Task: estimate the r2SCAN meta-GGA result for a Zn atom (bonded to 4 O; 3.29 Å from the defect) at an O vacancy (charge +2; the missing O was bonded to 1 In and 3 Zn; nearest metals In at 2.0 Å, Zn at 2.0 Å, Zn at 2.3 Å, Zn at 3.1 Å and Zn at 3.2 Å) in low-density a-InGaZnO4 (ρ = 4.75 g/cm³) (remark: not checked against measurements; a learned potential made the glass; without the cell's charged background, about 0.2 eV higher per unit of positive charge; with the core hole its sign may differ).
Answer: initial-state ΔBE(Zn 1s) vs. the Zn mean in the defect-free film -0.29 eV and Zn 1s binding energy shift in the initial-state approximation, relative to the same atom without the defect -0.09 eV